Simulation summary

formula & space group & functional & cell volume per atom [Å3/atom] \\
\hline
Pt2BiSn & P-6m2 & PBE & 22.3 \\
FeMnB2 & Pmc21 & SevenNet-0 (machine-learned potential) & 8.2 \\